Crystal & Symmetry & Method & Result \\
\hline
monoclinic Sb$_{3}$ScSe$_{4}$Te$_{2}$ & Pm & vdW-DF3-opt1 & hole effective mass (harmonic mean over directions) 0.178 m0 \\
KN3 & R-3m & PBEsol & hole effective mass (harmonic mean over directions) 2.177 m0; Hill shear modulus 4.41 GPa; VRH-averaged elastic modulus E 12.24 GPa; Poisson's ratio from the Hill-averaged bulk and shear moduli 0.390; polycrystalline P-wave velocity 3.806 km/s \\
cubic Li$_{7}$O$_{4}$Rb & P$\bar{4}$3m & r²SCAN & hole effective mass (harmonic mean over directions) 2.345 m0 \\
rhombohedral InLuSe$_{2}$ & R$\bar{3}$m & AK13 & hole effective mass (harmonic mean over directions) 0.247 m0 \\